First-principles data

| compound | symmetry | system | experiment | method | remark | result |
|---|---|---|---|---|---|---|
| Tl3VSe4 | I-43m | As substituting for Se, 1 in 16 | - | DFT (PBEsol) | - | calculated largest energy gap near the Fermi level 1.072 eV; calculated occupied-unoccupied gap 0.000 eV |
| Al1 In1 O3 | Imma, no. 74 | - | - | SevenNet-0 (machine-learned potential) | - | bulk modulus K 177 GPa |
| vanadium(III) oxybromide | Pmmn, no. 59 | - | - | DFT-LDA | - | density of states N(E) averaged over approximately EF ± 0.2 eV 0.856 states/eV per atom; DOS spin polarization near EF 100 %; maximum local spin moment 1.921 μ_B |
| Cd5 S4 Se1 | R3m, no. 160 | (11-20)-oriented surface, 8.3 Å film | - | DFT (PBEsol) | - | E_vac − E_CBM 4.34 eV |
| dibarium nitride | R-3m, no. 166 | (11-20)-oriented surface, 3.9 Å film | - | DFT-LDA | - | density of states N(E) averaged over approximately EF ± 0.2 eV 0.244 states/eV per atom |
| rutile MgF2 | P42/mnm | (101) surface, 7.7 Å film | - | r2SCAN meta-GGA | - | E_vac − E_CBM 1.78 eV |
| monoclinic hafnia | - | (001)-oriented surface, 7.9 Å film | - | r²SCAN+D3(BJ) | - | ionisation energy 7.49 eV |
| Bi1 Cs5 Sb2 Sr2 | I4mm, no. 107 | (100)-oriented surface, 6.0 Å film | - | DFT (PBE) | doubtful: the cells may differ in a second way, such as a distortion that only some of them made, so their differences needn't come from the stated change | calculated electronic band gap 0.31 eV |
| wurtzite gallium nitride | P6_3mc, no. 186 | - | band gap = 3.39 eV (bulk) | DFT (PBE) | - | calculated largest energy gap near the Fermi level 2.060 eV; calculated occupied-unoccupied gap 2.060 eV |
| wurtzite zinc telluride | P6_3mc, no. 186 | (11-20)-oriented surface, 12.8 Å film | ZnTe (phase not stated): ionisation energy = 5.76 eV (photothreshold) | DFT (PBE) | - | ionisation energy 5.19 eV |
| Al1 As3 Ga2 | Cm, no. 8 | neutral arsenic vacancy defect (next to 1 Al and 3 Ga), 30-atom cell | - | r²SCAN+D3(BJ) | doubtful: the moment doesn't fit the electron count, so bands are partly filled on this k-mesh | total spin magnetic moment of the cell 0.750 μ_B; maximum local spin moment 0.123 μ_B |
| S2 Se1 Zn3 | Imm2, no. 44 | (010)-oriented surface, 17.3 Å film | - | r2SCAN meta-GGA | - | mean nearest-neighbour (NN) spacing 2.324 Å; height difference between the highest and lowest nuclei in the film 15.79 Å; minimum atomic pair distance r_min 2.259 Å |
| WSTe | P-6m2 | N substituting for S, 1 in 8 | - | SevenNet-l3i5 (machine-learned potential) | doubtful: it includes the strain energy of another functional's geometry | energy of substitution 2.55 eV |
| SrPbF4 | R-3m | (11-20) surface, 4.1 Å film | - | DFT (PBE) | - | E_vac − E_CBM 1.28 eV |
| S1 Sb2 Te2 | R3m, no. 160 | - | - | DFT-LDA | doubtful: it includes the strain energy of another functional's geometry | E_form -0.16 eV atom⁻¹ |
| Ca1 Mo2 O8 Pb1 | I-4, no. 82 | - | - | CHGNet 0.3.0 (machine-learned potential) | - | Voigt–Reuss–Hill shear modulus 17.35 GPa; E_VRH 47.92 GPa; C11 98.99 GPa; C12 62.05 GPa; C13 53.45 GPa; C33 77.12 GPa |